First-principles data

We ran r²SCAN on ThCr2Si2-type As$_{2}$LaPd$_{2}$ and found that its density of states within about 0.4 eV of the Fermi level is 0.313 states/eV per atom.

When alpha-elemental tantalum is calculated with optB88-vdW, the density of states within about 0.4 eV of the Fermi level is 1.320 states/eV per atom, the shear modulus (Hill average) is 65.43 GPa, the Young's modulus (Hill average) is 176.6 GPa, the elastic constant C11 is 270.0 GPa, the elastic constant C12 is 158.5 GPa and the elastic constant C44 is 72.83 GPa. Measurements on Ta (Im-3m) find a shear modulus of 70 GPa, a Young's modulus of 190 GPa (wire, 0.08 mm diameter), a C11 of 266 GPa (bcc), a C12 of 161 GPa (bcc, single crystal, 298 K) and a C44 of 82 GPa (single crystal, 300 K).

When Cl substituting for C (site 2 of 2) in Zr2CN (space group P-3m1) (1 in 9) is calculated with LDA, the density of states within about 0.4 eV of the Fermi level is 0.283 states/eV per atom.

When a neutral germanium vacancy defect in GeNi$_{2}$Zn (space group Fm$\bar{3}$m) (32 atoms/cell) is calculated with GGA-PBEsol, the density of states within about 0.4 eV of the Fermi level is 0.523 states/eV per atom.

When a tungsten atom occupying a molybdenum lattice site in WC-type molybdenum mononitride (space group P$\bar{6}$m2) (25% W doping) is calculated with LDA, the density of states within about 0.4 eV of the Fermi level is 0.520 states/eV per atom.

When a neutral Ta vacancy in TiTaAl2 (space group Pmmm) (32-atom cell) is calculated with GGA-PBE, the density of states within about 0.4 eV of the Fermi level is 0.670 states/eV per atom.

We ran GGA-PBEsol on Hf$_{2}$N$_{7}$Ti$_{5}$ (space group C2/m) and found that its density of states within about 0.4 eV of the Fermi level is 0.385 states/eV per atom.

We ran PBE+D3 on In substituting for Sn in SnGe6C (space group P3m1) (1 in 4) (remark: doubtful) and found that its density of states within about 0.4 eV of the Fermi level is 0.090 states/eV per atom.

When elemental tin (Sn) (space group P6$_{3}$/mmc) is calculated with revPBE, the density of states within about 0.4 eV of the Fermi level is 0.110 states/eV per atom.

When a silver atom occupying a gold lattice site (next to 2 Au, 3 In and 4 Sn) in Au$_{4}$In$_{3}$Sn (space group Pmm2) (25% Ag doping) is calculated with SCAN, the density of states within about 0.4 eV of the Fermi level is 0.303 states/eV per atom.

We ran GGA-PBEsol on a sulfur atom occupying a nitrogen lattice site in CNZr$_{3}$ (space group R3c) (1 out of 6) and found that its density of states within about 0.4 eV of the Fermi level is 0.590 states/eV per atom.

We ran r²SCAN+D3(BJ)-ATM on HgSr (space group Pm$\bar{3}$m) and found that its density of states within about 0.4 eV of the Fermi level is 0.639 states/eV per atom.